DFT results

When a (1 1 0)-oriented V3Zn surface (space group Pm-3n) is calculated with r²SCAN, the E_surf is 2.4 J/m2.
When Mg2HgCdS4 (space group I-42m) is calculated with r²SCAN+rVV10, the G is 17 GPa and the elastic modulus (E) is 47 GPa.